Within PBEsol, RbLaO₂ in R3̄m is found to have a hole effective mass m_h* harmonically averaged over directions of 1.248 m_e.

Within LDA, PbIn₂SnO₆ in R3̄ (at 6 GPa) (remark: doubtful) is found to have a hole effective mass m_h* harmonically averaged over directions of 1.498 m_e.

Within GLLB-SC, BeCN₂ in I4̄2d (+1.5% biaxial strain in the (001) plane) (remark: doubtful: the differences between the cells may be largely numerical noise or rounding) is found to have a hole effective mass m_h* harmonically averaged over directions of 1.803 m_e.

Li2CaGeSe4 in I-42m was studied in PBEsol, where its hole effective mass m_h* harmonically averaged over directions equals 0.510 m_e, its G_VRH equals 16.74 GPa, its aggregate Young's modulus Y (VRH) equals 43.70 GPa, its C11 equals 68.33 GPa and its C12 equals 17.56 GPa.

Within r²SCAN+D3(BJ), TeSeO4 in C2 is found to have a hole effective mass m_h* harmonically averaged over directions of 1.030 m_e.

Within r²SCAN+D3(BJ), C20H14S2 in P21/c is found to have a hole effective mass m_h* harmonically averaged over directions of 2.232 m_e.

ScGa3Al3Sb7 in R3m was studied in vdW-DF2 (remark: doubtful: the gap is so narrow that the bands may be inverted), where its hole effective mass m_h* harmonically averaged over directions equals 0.130 m_e.

Within PBEsol, Al₂STe₂ in Imm2 is found to have a hole effective mass m_h* harmonically averaged over directions of 0.496 m_e, a G_VRH of 16.79 GPa, an aggregate Young's modulus Y (VRH) of 41.08 GPa, a Poisson's ratio (Voigt–Reuss–Hill average) of 0.223 and an aggregate compressional wave velocity V_P of 3.441 km/s.

Within optB88-vdW, C5H3At2N in Fmm2 is found to have a hole effective mass m_h* harmonically averaged over directions of 0.948 m_e.

BaZnGe₂O₆ in R3̄ was studied in r²SCAN (remark: doubtful), where its hole effective mass m_h* harmonically averaged over directions equals 2.098 m_e.

Within rVV10, C₁₀H₅ClO₃ in P1̄ (at 4 GPa) (remark: doubtful) is found to have a hole effective mass m_h* harmonically averaged over directions of 6.536 m_e.

chalcopyrite copper gallium sulfide in I4̄2d (-1% uniaxial strain along [110]) was studied in r²SCAN, where its hole effective mass m_h* harmonically averaged over directions equals 0.466 m_e, its energy difference ΔE with respect to the unstrained lattice equals 0.663 meV per atom and its σ (uniaxial, tension positive) equals -1.052 GPa. In experiments on unstrained CuGaS2 (chalcopyrite, I-42d), the hole mass is 0.69 m_e.